Simulation summary

compound; case; functional; remark; energy of the defect at the boundary minus that of the same defect in bulk CuAl2 [eV]
diffusion of the interstitial O along the coincidence interface of Al-terminated θ-CuAl2(001) with TiN(001); matched at 1:4 surface cells, rotated by 0°, TiN strained by 0.3% and 0.3%; DFT (r2SCAN); "this method missed its lab check; an idealized interface"; -0.26
diffusion of the interstitial H along the coincidence interface of Al-terminated θ-CuAl2(001) with two sheets of graphene; 3:20 surface unit cell match, twist angle 15°, graphene strain 3.5% and -0.4%; rev-vdW-DF2; "the same calculation in r2SCAN missed its lab check; an idealized interface"; -0.33